Calculated properties

CuNi4Se5 (Pmmn, no. 59) | r2SCAN+rVV10 | density 6.95 g/cm³ | energy relative to competing phases 32 meV atom⁻¹ | cohesive energy (E_coh) 4.03 eV/atom | density of states at the Fermi energy 0.34 per eV per atom
AgZrNS (Pmn21, no. 31) | AFQMC on cohesion (with the RPA's size correction) | AFQMC cohesive energy 5.44 eV/atom | proportion of the cohesion energy arising from correlation effects 41 %
Ag2FeGaTe4 (P-4m2, no. 115) | r2SCAN+rVV10 | magnetization M 0.00 μB/atom
Fe2BiO (I41/amd, no. 141) | r²SCAN | G 26 GPa | elastic modulus (E) 71 GPa
Ni2WO6 (P2/c, no. 13) | r2SCAN+U (remark: the magnetic order is undecided) | magnetization M 0.11 μB/atom
TaCrC (Cm) | r²SCAN | formation enthalpy -0.26 eV/atom
Mg3SbN (P63/mmc, no. 194) | r²SCAN | density 4.06 g/cm³ | energy relative to competing phases 41 meV atom⁻¹ | cohesive energy (E_coh) 3.21 eV/atom
Ge2TaSe4 (P63/mmc, no. 194) | r2SCAN+rVV10 | formation enthalpy -0.52 eV/atom
LaYMo2N6 (P1, no. 1) | r²SCAN | V/N 16.8 Å^3/atom
Rb4NaGeO3(NH)(NH2) (P-1, no. 2) | r²SCAN | V/N 17.0 Å^3/atom
Co3RhIn4 (Im-3m, no. 229) | r²SCAN | maximum atomic magnetic moment μ_max 1.58 μB | J_s 0.11 T | spin polarization ratio at the Fermi energy (absolute value) 4 % | lowest energy among non-FM spin configurations, referenced to FM -44 meV per magnetic atom
AlNbO4 (P2/c, no. 13) | r²SCAN | formation enthalpy -2.98 eV/atom